Simulation summary

| Formula | Space group | Case | Functional | Remark | Result |
|---|---|---|---|---|---|
| clean InP(111)A-(2×2) surface | - | neutral C atom on P's site, surface cell area 1.80 nm² | rev-vdW-DF2//r²SCAN+rVV10 | r2SCAN+rVV10 missed its lab check; a carrier lies partly on the slab's underside; its electronic state is in doubt | E_seg (layer 6 → layer 2, fourfold site), negative if favorable 0.13 eV |
| a-Ga2O3 | - | O atom (bonded to 3 Ga at 1.81 to 2.05 Å), quenched sample no. 7, free of defects | DFT-r2SCAN | such values missed their lab check; a learned potential made the glass | ¹⁷O quadrupolar coupling constant C_Q 4.74 MHz; electric-field-gradient (EFG) asymmetry η 0.85 |
| a C dangling bond (backed by three Si, a C adatom over a second-layer C) near the interface of SiO2 on the polar faces of 4H-SiC | - | 0.5 Å into the amorphous SiO2 from interface 1, the Si face, (0001), of 4H-SiC against SiO2, total charge +1, reaction: among the atoms of C-H + H in a bond of the channel, a step that breaks C-H, Si-C and Si-H and forms C-Si and C-H | DFT-r2SCAN | one path at one site in one model; the same calculation in HSE06 missed its lab check | energy change of the reaction (products minus reactants) -2.56 eV |
| conversion of Al(OH)2(NHAlF(OH)(H2O))(H2O) into Al(OH)2(NH2)(H2O) and AlFCl(OH)(H2O) by reaction with HCl in water | - | in pure water, 1 M undissociated molecules, continuum solvation only | LC-ωPBE-D3(BJ)/SMD//B3LYP-D4 | checked against only a few measurements | ΔrG(25 °C) -64.7 kJ mol⁻¹ |
| rhombohedral InGaZnO4 (R3m) with La substituting for 11.1% of the Zn (1.4×10²¹ dopants per cm³) | - | crystalline, Ga and Zn in distinct layers, ordered neutral dopants, lattice constants fixed at pristine r2SCAN values, SOC neglected | HSE06 on r²SCAN geometries | not checked against measurements | M_rms·V_cell for dopant scattering of electrons (q = 0.73 Å⁻¹, states 1.51 eV from Ec) 8 eV Å³ |
| bilayer of MoSiGeN4 (N-Si-N-Mo-N-Ge-N from the bottom) on MoSiGeN4 (N-Ge-N-Mo-N-Si-N from the bottom) sliding from AbBcBbA BaAcAaB to AbBcBbA CbBaBbC stacking | - | stacking listed bottom to top, anions in uppercase | optB86b-vdW | not checked against measurements; this method probably binds layers somewhat too strongly | interlayer binding energy (in AbBcBbA BaAcAaB stacking) 30.05 meV/Å²; sliding barrier (out of AbBcBbA BaAcAaB stacking) 48.29 meV per unit cell; sliding barrier per area (out of AbBcBbA BaAcAaB stacking) 6.392 meV/Å²; sliding barrier (out of AbBcBbA CbBaBbC stacking) 0.52 meV per unit cell |
| C | Fd-3m | Nb_C center, charge -1, spin 1, about Td symmetry, nucleus: C with 4 C at 1.49 to 1.56 Å, 2.59 Å from the atom with the most spin, mean of 12 alike | r²SCAN on HSE06 geometries | - | ∫(ρ↑ − ρ↓) dV over the atom's Voronoi cell 0.027 electrons |
| (101) surface of α-cristobalite SiO2 with 4.9 Q³ silanols/nm² | - | band of the bend of OH bonded to Hf and Si (one mode per cell) at the reacting site after the step O-HfI3* + H → O-HfI2* + HI (earlier: HfI4 binds at O-H and loses I as HI), 1.6 nm² supercell | DFT-PBEsol | not checked against measurements; the product may have lower forms | per-cell infrared absorption intensity for light polarized normal to the surface 92 km/mol |
| reactant complex of the gas-phase ligand exchange In(CH3)3 + Si(CH3)3(N(CH3)2) → In(N(CH3)2)(CH3)2 + Si(CH3)4 | - | 2S+1 = 1 | ωB97M-V//ωB97X-D3(BJ) | not checked against measurements | 298 K enthalpy referenced to the isolated reactants -71.2 kJ mol⁻¹ |
| Cu2O | Pn-3m | H_i–N_O pair, charge 0, Cs symmetry, local vibrational mode: the highest of 5, mainly a stretch of N-H | PBEsol at r²SCAN's lattice | the structure may be metastable in r2SCAN | harmonic vibrational frequency 2821 cm^-1 |
| nitrogen on the oxygen site near the interface of a-Al2O3 on a-InGaZn4O7 | - | site in the amorphous Al2O3 film, 0.0 Å off interface 1, bonds to 2 aluminum and 2 zinc | TASK | one site in one model; includes a wider rearrangement of the stack; not converged with the cell's size; the same calculation in HSE06 missed its lab check | effective Hubbard correlation energy U of the defect at charge +2 0.79 eV; effective Hubbard correlation energy U of the defect at charge +1 0.22 eV |
| gallium interstitial in amorphous WO3 | - | Fermi energy at midgap | DFT-r2SCAN | not checked against measurements; a learned potential made the glass | stable charge state q 3 e |
| β-Si3N4 (0001) surface without adsorbates | - | C atom (in C6H18N3Ti; bonded to 3 H and N; one of 6 alike) of reacted Ti(NMe2)4 (split into C6H18N3Ti (on N and Si) and C2H6N (on Si)), coverage = 0.67/nm2 | r²SCAN+rVV10 | the surface is metastable, as it has a lower form; other products may be lower | min. C-H bond distance 1.08 Å; maximum bond distance r_max(C–H) 1.09 Å; carbon–nitrogen bond length 1.49 Å; Δz above the uppermost heavy atom of the adsorbate-free surface 2.3 Å |
| hydroxylated monoclinic HfO2 (001) facet with 7.6 μ-OH groups per nm² | - | surface Hf atom (bonded to 6 O, and to C of the adsorbate; 1.2 Å below the adsorbate-free surface's top heavy atom) beside intact adsorbed HfCp(NMe2)3, coverage = 0.95/nm2 | r²SCAN on r²SCAN+rVV10 geometries | partly dissociated, with a bond stretched by over 18%; at best metastable, as a reacted form is lower | Bader charge on Hf in the ground state 2.60 e; final-state Bader charge of Hf, including the core-hole charge 2.71 e |
| RhF6* → RhF5* + F* on Si-terminated RhSi(011) (MnP type, b < a < c) with 20.2 Rh nm⁻² preadsorbed | - | 1.58 nm² surface supercell | harmonic transition-state theory on r²SCAN+rVV10//rev-vdW-DF2 | the same calculation in rev-vdW-DF2 missed its lab check on clean surfaces' barriers; may be too fast, as any rise to the separated fragments isn't counted | log10 of the reactive sticking coefficient at 300 °C 0.0 |
| NH2 adsorbed on Rh(211) precovered with 5.6 Cl per nm² | - | 1.07 nm² cell | RPBE//rev-vdW-DF2 | the same calculation in rev-vdW-DF2 missed its lab check on clean surfaces | ΔEf [NH3(g)/H2(g) reference] 0.26 eV; coverage-induced change in adsorption energy from the clean surface (positive if weaker) 0.78 eV |
| single Sb adatom at a type-A step edge (square microfacet) of Ag(111) | - | - | transition-state theory on RPBE with r²SCAN+rVV10's prefactor | the same calculation in r2SCAN+rVV10 missed its lab check on barriers; only a scale, as the barrier is under 3 kT | intralayer hop rate per path on the terrace, 25 °C 1.5e+11 s⁻¹; intralayer hop rate per path on the terrace, 100 °C 2.5e+11 s⁻¹; intralayer hop rate per path on the terrace, 250 °C 4.5e+11 s⁻¹; intralayer hop rate per path on the terrace, 400 °C 6.2e+11 s⁻¹ |
| the reaction CHCHCCHCH* + O* → CHCHCCHC* + OH* on Ir(100) | - | - | harmonic transition-state theory on r²SCAN+rVV10//rev-vdW-DF2 | the same calculation in rev-vdW-DF2 missed its lab check on barriers; a lower minimum lies just before the saddle | log10 k_fwd (s⁻¹ per site, unit coverages) at 200 °C 6.9; log10 k_fwd (s⁻¹ per site, unit coverages) at 300 °C 7.9; log10 k_fwd (s⁻¹ per site, unit coverages) at 400 °C 8.6 |
| cerium-doped Hf0.5Zr0.5O2 in the polar Pca2_1 phase, Ce on 12.5% of cation sites | - | Hf14Zr14Ce4O64 SQS (one configuration), (111) film strained biaxially by +2%, collective polarization reversal, o-t-o path | HSE06 on r²SCAN+rVV10 geometries | not checked against measurements | energy barrier for polarization reversal 29.2 meV per formula unit |
| slab of Si(001) with an otherwise unterminated 2×1 surface | - | loss peak (mostly the Si-H stretch of SiH bonded to Ge and two Si) in the infrared difference spectrum (after less before, reacting groups only, field normal to the surface, 20 cm-1 line width) of the step H* + Cl* → HCl(g) (at the two atoms of one dimer (Si-H and Ge-Cl)), 2.4 nm² supercell | r²SCAN+rVV10 | not checked against measurements; the product may have lower forms | loss of infrared intensity per cell, expressed as that of a single line of equal height 10 km/mol |
| interstitial Ge in amorphous SiOCN containing 11% H | - | q = +1, ensemble mean over amorphous models, lowest-energy site in each | DFT-r2SCAN | this method missed its lab check; the glass is a bond-switching model | first-neighbour distance of the Ge atom 2.08 Å |
| amorphous 2:1:1 indium-gallium-zinc oxide | - | O atom (of those within 4 Å) whose 1s level changes most at an O vacancy holding one H (charge -1; with two electrons trapped on metals) | DFT-r2SCAN | such values missed their lab check; a learned potential made the glass; most sites may ionize in a larger cell; some sites aren't minima in HSE06; some sites include a lasting rearrangement of the glass; most sites are probably less stable than at charge +1 | mean magnitude of the nuclear quadrupole coupling constant C_Q of ¹⁷O over the 5 sites bonded to 3 In 5.33 MHz; mean absolute ¹⁷O NQCC (C_Q) for the 3 sites with a first coordination shell of 3 In and 1 Zn 2.06 MHz; ¹⁷O NQCC magnitude abs(C_Q), averaged over the 5 sites where it is bonded to 1 In, 1 Ga and 1 Zn 4.31 MHz |
| amorphous 1:3:2 indium-gallium-zinc oxide | - | Zn atom (bonded to 5 O; 3.44 Å from the defect) at an O vacancy holding one H (charge -1; as H on metal; the missing O was bonded to 2 Ga and 1 Zn; nearest metals Ga at 1.6 Å, Zn at 1.7 Å, Ga at 1.9 Å, Ga at 2.9 Å and Zn at 3.4 Å) | DFT-r2SCAN | such values missed their lab check; a learned potential made the glass; it may ionize in a larger cell; metals trap two of the electrons, and in HSE06 such forms are almost never as stable as charge +1 | ⁶⁷Zn NQCC (C_Q) -18.1 MHz; electric-field-gradient (EFG) asymmetry η 0.44 |
| fragmentation of surface-bound Mo(NH)(PF3)4 into surface-bound Mo(PF3)4 and NH on the (001) face of beta-Mo2N terminated by molybdenum and nitrogen | - | - | harmonic transition-state theory on optB88-vdW//rev-vdW-DF2 | the same calculation in rev-vdW-DF2 missed its lab check on barriers; a bond is so stretched that an adsorbate may be little more than its pieces; further bonds break past the saddle | 200 °C forward rate constant, log10(k/s⁻¹) 8.7; 300 °C forward rate constant, log10(k/s⁻¹) 9.5; 400 °C forward rate constant, log10(k/s⁻¹) 10.1 |
| the gas-phase dissociative electron attachment e⁻ + Hf(NHtBu)(OMe)3 → Hf(NHtBu)(OMe)2 + OCH3⁻ | - | - | ωB97M-V//ωB97X-D3(BJ) | not checked against measurements | thermodynamic energy threshold E_thr at 0 K 3.67 eV |
| bilayer of GaSe-type Ga2SSe (S-Ga-Ga-Se from the bottom) sliding from AbbA BaaB to AbbA CbbC stacking | - | stacking listed bottom to top, anions in uppercase | r²SCAN+rVV10 | not checked against measurements | Eb,slide out of AbbA CbbC stacking 11.75 meV per unit cell |
| NiCl adsorbed on (110)-oriented NiAl with Al/Ni termination after predeposition of 22.4 Ni atoms/nm² | - | 0.94 nm² surface supercell | r²SCAN+rVV10//rev-vdW-DF2 | the same calculation in rev-vdW-DF2 missed its lab check on clean surfaces; the surface itself rearranges; may include the slab's own magnetism; the layer rearranges into a higher form than its reference, and a lower one may exist; an adsorbed state may be short-lived | formation energy (reference species: Ni(s), HCl(g), H2(g)) -1.31 eV; coverage-induced change in adsorption energy from the clean surface (positive if weaker) -0.92 eV |
| the gas-phase abstraction Ti(CH3)Cl3 + SiH3 → Ti(CH3)Cl2 + SiH3Cl | - | - | transition-state theory with Eckart tunneling on PBE0-D3(BJ)//ωB97X-D3(BJ) | not checked against measurements; overstated, as the saddle lies below the reactants | decadic logarithm of the reaction rate constant in cm³ per molecule per second at 100 °C in the high-pressure limit -12.2; decadic logarithm of the reaction rate constant in cm³ per molecule per second at 200 °C in the high-pressure limit -12.6; decadic logarithm of the reaction rate constant in cm³ per molecule per second at 300 °C in the high-pressure limit -12.7; decadic logarithm of the reaction rate constant in cm³ per molecule per second at 400 °C in the high-pressure limit -12.8 |
| first saddle point on the aqueous acid-hydrolysis path with H3O⁺ for Ge-Si bond cleavage in the SiGe model cluster Ge(SiH3)3-SiH3 | - | 3 further explicit waters, etchant at 1 mol/L, dissociative path; at this point: Ge-Si breaks and 2 H transfers | ωB97M-V/SMD//B3LYP-D4 | - | WBI of the Ge–Si bond to the leaving group 0.48; IAO partial charge of the central Ge -0.11 e; IAO atomic charge on the departing Si atom 0.58 e |
| short-circuited TiN(111)/Hf0.5Zr0.5O2(001)/TiN(111) capacitor with a polar Pca2_1 film and Ti-terminated electrodes | - | 8 cation planes thick, ordered alloy, rock-salt TiN strained to fit the film, abrupt single-domain model, polarization counted from cubic fluorite, with 1/2 O removed and 1/2 F added for each outermost cation at its top interface, polarized away from the top interface, planes counted from the interface that the polarization points away from | r²SCAN+rVV10 | not checked against measurements; the film became distorted at an interface | local density of states at the Fermi energy in cation plane 1 0.19 per eV per cation; local density of states at the Fermi energy in cation plane 2 0.016 per eV per cation; local density of states at the Fermi energy in cation plane 3 0.0012 per eV per cation; local density of states at the Fermi energy in cation plane 4 0.00026 per eV per cation; local density of states at the Fermi energy in cation plane 5 0.0012 per eV per cation; local density of states at the Fermi energy in cation plane 6 0.015 per eV per cation |
| a free-standing (011) film of 8 cation layers cut from polar orthorhombic (Pca21) Hf0.5Zr0.5O2 | - | polar axis c, Hf and Zr in alternate planes, bare | r²SCAN+rVV10 | not checked against measurements; it may have no barrier to the lower form; only metastable | average Bader charge on the cations of cation plane 7, counting from the surface with positive polarization charge 2.64 e; average Bader charge on the cations of cation plane 8, counting from the surface with positive polarization charge 2.61 e |
| perovskite KTaO3 | - | (111) film at 0% biaxial strain, space group Pm-3m | DFT (LDA) | not checked against measurements | elastic strain energy relative to the stress-free state 0.0 meV per formula unit; ½(σ11 + σ22) in the film plane (positive when tensile) 0.0 GPa |